Within HISS, oxygen interstitial defect in amorphous In-Ga-Zn oxide of metal composition In:Ga:Zn = 2:3:1 (at a site where it rests at charge 0 as a peroxide ion, with O bonded to Ga at 2.11 Å, In at 2.20 Å, In at 2.54 Å, and O bonded to Ga at 2.16 Å, In at 2.17 Å, In at 2.48 Å) (remark: a learned potential made the glass; not checked against measurements, and a related check on crystals missed; a single hole may be bound too weakly; one site in one model; includes a lasting rearrangement of the glass; a lower form of another sort isn't counted) is found to have an effective two-electron correlation energy (U_eff) of -0.79 eV.
Within ωB97M-V//ωB97X-D3(BJ), the gas-phase oxidative addition NbCp(CO)3 + Si2H6 → Nb(SiH3)2Cp(CO)3 (remark: this method missed its lab check on activation energies) is found to have an enthalpy of activation at 298 K (singlet pathway, from separated reactants) of -19.0 kJ mol⁻¹.
Within ωB97X-D3(BJ), the transition state of the gas-phase protolysis MoH2Cp2 + HCl → MoHCp2Cl + H2 (along the singlet reaction coordinate) is found to have a forming-bond distance r(H–H) of 0.79 angstrom and a MBO of the forming H–H bond of 0.77.
Within r2SCAN+rVV10//rev-vdW-DF2, CH2N(ads) → HCN(ads) + H(ads) on Al-terminated θ-phase CuAl2(001) (remark: the same calculation in rev-vdW-DF2 missed its lab check; the surface itself rearranges) is found to have a reaction barrier measured from the adsorbed reactant of 1.40 eV.
the gas-phase reaction Al(N(CH3)2)2Br → Al(N(CH3)2)Br + N(CH3)2 was studied in a collision-limit estimate on ωB97M(2)//PBE0-D3(BJ) with Lindemann falloff (remark: not checked against measurements), where its log k upper limit (base 10, k in s⁻¹) at 300 °C and 100 Pa N2 equals -14.8.
The reaction N-H* + Hf(NMe2)4 → N-Hf(NMe2)3* + HNMe2 (Hf(NMe2)4 = tetrakis(dimethylamido)hafnium) at a full inhibitor layer of (dimethylamino)trimethylsilane (bound by SiMe3(NMe2) + H* → SiC3H9* + C2H7N; 2.0 per nm²), less one molecule per cell, on β-Si3N4(0001) with mixed OH/NH termination (6.0 and 6.0 groups per nm², respectively) (lateral cell area: 1.50 nm²) was studied in HSE06-D3(BJ)//r2SCAN+rVV10 (remark: not checked against measurements; an unconfirmed saddle; other bonds change too; the slab has a lower form), where its energy of the transition state with respect to the separated reactants equals 0.02 eV, its reaction barrier from the adsorbed state equals 1.38 eV and its increase in TS energy caused by the inhibitor, relative to the uninhibited surface, each at its best site equals 0.35 eV.
Within r2SCAN+rVV10, the reaction Si-CH3 + HBr → Si-Br + CH4 of one molecule with one Si-CH3 bond in amorphous SiCN:H dielectric whose H atomic fraction is 39% (represented by Si36N22C28H54) (avg. over 3 typical bond sites) (remark: barely checked against measurements; the glass is a bond-switching model; probably about 0.2 eV too low, to judge by coupled cluster on molecules; at some sites a higher saddle may lie on the way) is found to have an energy of the transition state with respect to the separated reactants (free molecule and glass) of 0.98 eV and a reaction barrier measured from the molecule's most stable state beside the bond of 1.18 eV.
Within transition-state theory on r2SCAN+rVV10, one He atom in amorphous phase of Si4O5N2 (in the ring of 7 Si, 1 N and 6 O forming one cell's limiting constriction, whose centre lies 1.94 Å from the nearest atom of the undistorted network, shortest contact 2.20 Å for He···O) (remark: not checked against measurements; a learned potential made the glass; uncertain by an order of magnitude or more; a real film may be far more permeable) is found to have a log10 permeability coefficient (mol m⁻¹ s⁻¹ Pa⁻¹) for that cell at 25 °C, dilute gas of -24.1, a log10 permeability coefficient (mol m⁻¹ s⁻¹ Pa⁻¹) for that cell at 200 °C, dilute gas of -20.1, a log10 permeability coefficient (mol m⁻¹ s⁻¹ Pa⁻¹) for that cell at 400 °C, dilute gas of -18.0 and a log10 permeability coefficient (mol m⁻¹ s⁻¹ Pa⁻¹) for that cell at 900 °C, dilute gas of -16.0.
the decomposition of adsorbed MoO((CH3)3CN) to adsorbed Mo((CH3)3CN) and adsorbed O on Mo(110) was studied in harmonic transition-state theory on r2SCAN+rVV10//rev-vdW-DF2 (remark: the same calculation in rev-vdW-DF2 missed its lab check on barriers; a ligand is bound by another atom than usual; the saddle has no imaginary mode on a rigid slab; the barrier may be too low, as DFT didn't follow the whole path; an earlier saddle may be higher), where its lg(k_fwd/s⁻¹) at 200 °C equals 8.2, its lg(k_fwd/s⁻¹) at 300 °C equals 9.1 and its lg(k_fwd/s⁻¹) at 400 °C equals 9.7.
the +2 charge state of a peroxide created by self-trapping of holes in a-Ga-Zn-O (Ga-to-Zn ratio of 2 to 1) (in the few-Å vicinity of a VBM O atom, initially threefold coordinated by Zn (1.81, 1.84, 1.91 Å)) was studied in HISS (remark: a learned potential made the glass; not checked against measurements, and a related check on crystals missed; a single hole may be bound too weakly; one site in one model), where its effective two-electron correlation energy (U_eff) equals -1.23 eV.
Within RPBE + a Boltzmann size-effect model, Ni5Al3 (Cmmm) (averaged over orientations, single crystal with fully diffuse surfaces, with the a axis shorter than b) (remark: not checked against measurements; its bulk resistivity comes from a calculation that missed its lab check) is found to have a 295 K resistivity of a square nanowire, 5 nm × 5 nm cross-section of 42.8 micro-ohm cm, a 295 K resistivity of a square nanowire, 10 nm × 10 nm cross-section of 29.0 micro-ohm cm, a 295 K resistivity of a square nanowire, 20 nm × 20 nm cross-section of 21.9 micro-ohm cm and a 295 K resistivity of a square nanowire, 50 nm × 50 nm cross-section of 17.9 micro-ohm cm.
Within r2SCAN+rVV10, lone Sb atom on a substrate-free pristine 1T-TiS2 single layer (at its landing site) is found to have an atoms-in-molecules (AIM) charge on Sb of 1.27 e, a shortest Sb-S distance of 2.44 angstrom and a shortest Sb-Ti distance of 3.10 angstrom.
Within r2SCAN, the (C_Si–Au_Si) defect complex in Si (charge -1, C3v symmetry, atom: the defect's C, with 3 Si and 1 Au as neighbours) is found to have an on-site force constant along the stiffest axis (all other atoms fixed) of 17.2 eV/Å², a self-force constant along the middle principal axis with the rest of the lattice frozen of 17.1 eV/Å² and a smallest eigenvalue of the on-site force-constant matrix with all other atoms held fixed of 9.17 eV/Å².
layered hexagonal (held flat) Al0.75Sc0.25N with Mg on 4.17% of the cation sites and O on 4.17% of the anion sites (stress-free, one quasi-random Al34Sc12Mg2N46O2 cell) was studied in LDA (remark: not checked against measurements), where its energy relative to the wurtzite phase equals 64.1 meV per formula unit.
Within r2SCAN+rVV10 with PBEsol's Born charges and ε∞, rutile TiO2 with 2 Sc_Ti and 1 V_O per 8-f.u. cell (epitaxial (001) film at +2% biaxial strain, lowest in energy of the configurations tested, Imm2, referred to ideal rutile axes, a ≤ b, mechanically clamped monodomain at 0 K) (remark: this method missed its lab check; undoped rutile TiO2 comes out much too soft) is found to have a smallest eigenvalue of the static dielectric tensor of 17.3, an intermediate principal value of the static permittivity tensor of 38.1 and a maximum static dielectric eigenvalue ε_max of 85.0.
Within LDA, t-HfO2 (space group P42/nmc) with uncompensated vacancies on 1.56% of the O sublattice (lattice-matched to the (111) plane of the polar phase at 0% biaxial strain, in its own lowest-energy orientation, Hf32O63 supercell) (remark: not checked against measurements) is found to have an ε∞ (mean) of 5.41.